Compound & Symmetry & Method & Remark & Formation energy [eV/atom] & measured \\
\hline
tetragonal Ti$_{5}$MnRh$_{4}$ & No. 123 & HSE & doubtful: it includes the strain energy of another functional's geometry & -0.7 & - \\
tetragonal Nb$_{2}$FeB$_{2}$ & No. 127 & GGA-PBEsol & - & -0.7 & - \\
monoclinic Hf$_{2}$Zr$_{3}$Se$_{10}$ & No. 12 & LDA & doubtful: it includes the strain energy of another functional's geometry & -1.3 & - \\
Ta4Pt5 & I4/mmm & PET-OMat-S (machine-learned potential) & - & -0.5 & - \\
monoclinic Hf$_{2}$TiSnTe$_{8}$ & No. 10 & vdW-DF-cx & doubtful: it includes the strain energy of another functional's geometry & -0.6 & - \\
orthorhombic Zr$_{2}$SSe$_{3}$ & No. 31 & PET-OMAD-S+D3(BJ) (machine-learned potential) & - & -1.4 & - \\
rhombohedral BaRhCu$_{2}$ & No. 166 & r2SCAN+SOC & doubtful: it includes the strain energy of another functional's geometry & -0.1 & - \\
monoclinic CuMgP$_{2}$O$_{7}$ & No. 15 & MACE-MPA-0 (machine-learned potential) & - & -2.2 & - \\
orthorhombic Ba$_{3}$SrZr$_{2}$S$_{4}$Te$_{4}$ & No. 38 & GGA-PBEsol & - & -1.7 & - \\
tetragonal FeTi$_{2}$Si$_{2}$ & No. 127 & r²SCAN & - & -0.7 & - \\
monoclinic Mg$_{4}$Al$_{3}$GaS$_{10}$ & No. 8 & rev-vdW-DF2 & - & -1.3 & - \\
Ba2AuSb & P4/mmm & GGA-PBEsol & - & -0.8 & - \\
TiVS3 & P21/m & MACE-MPA-0 (machine-learned potential) & - & -1.2 & - \\
Ca2Pb4Se3S3 & Pmmm & r²SCAN & - & -1.2 & - \\
monoclinic WSnS$_{4}$ & No. 8 & HSE & doubtful: it includes the strain energy of another functional's geometry & -0.3 & - \\
monoclinic La$_{3}$CuO$_{6}$ & No. 10 & HSE & - & -2.8 & - \\
tetragonal ThIr$_{2}$Ge$_{2}$ & No. 129 & HSE & doubtful: it includes the strain energy of another functional's geometry & -1.0 & - \\
CaAu4Ag2 & I4/mmm & r²SCAN & - & -0.4 & - \\
Ni2In3Sn & Pn-3m & GGA-PBEsol & - & -0.2 & - \\
monoclinic RbCo$_{3}$O$_{6}$ & No. 12 & r²SCAN & - & -1.4 & - \\
trigonal Fr$_{4}$K$_{2}$I$_{3}$Cl$_{3}$ & No. 164 & r²SCAN & - & -2.0 & - \\
Ti4Fe2As3 & Amm2 & r2SCAN+rVV10 & doubtful: it includes the strain energy of another functional's geometry & -0.8 & - \\
trigonal Ru$_{2}$BiO$_{6}$ & No. 162 & mBEEF & doubtful: it includes the strain energy of another functional's geometry & -1.1 & - \\
trigonal BaCaPt$_{2}$Ga$_{2}$ & No. 164 & vdW-DF & doubtful: it includes the strain energy of another functional's geometry & -0.9 & - \\
Zn3SSe2 & Cc & HSE & - & -0.9 & - \\
orthorhombic Ba$_{2}$AuCu & No. 38 & BLYP & doubtful: it includes the strain energy of another functional's geometry & -0.5 & - \\
tetragonal Sc$_{5}$Al$_{3}$ & No. 139 & r²SCAN & - & -0.4 & - \\
orthorhombic FeCo$_{5}$Pt$_{4}$ & No. 38 & r²SCAN & - & -0.1 & - \\
Ti2O3 & Pbcn & GGA-PBEsol & - & -2.9 & Ti2O3 (s-A (low-temperature), R-3c): formation enthalpy = -1520.8 kJ/mol (298 K) \\
monoclinic BAl$_{4}$PSb$_{2}$As$_{2}$ & No. 6 & LAK & doubtful: it includes the strain energy of another functional's geometry & -0.2 & - \\
tetragonal Ta$_{4}$NbTe$_{4}$ & No. 87 & HSE & - & -0.3 & - \\
cubic Ti$_{4}$Ni$_{3}$Ag$_{5}$Al$_{4}$ & No. 215 & GGA-PBEsol & - & -0.3 & - \\